Task: estimate the HSEsol result for CuScCl4 (P2/m, no. 10).
Answer: calculated bandgap energy 2.04 eV

When Mg0.5Zn0.5O (alloy) is measured, the band gap is 4.5 eV (film, metastable solid solution).
Q: What does HSE06@PBE give for ordered Mg0.5Zn0.5O (R-3m, no. 166) (uniaxially strained by -1.5% along [0001])?
A: The calculated bandgap energy is 4.55 eV.

Task: estimate the GGA-PBEsol result for tetragonal strontium carbide (I4/mmm, no. 139) (uniaxially strained by +3% along [001]).
Answer: calculated bandgap energy 1.43 eV

When unstrained SiO2 (amorphous, fused silica) is measured, the band gap is 9.0 eV (298 K).
Task: estimate the HSE result for silica (SiO2) (C2221, no. 20) (-4.5% (100) biaxial strain).
Answer: calculated bandgap energy 7.68 eV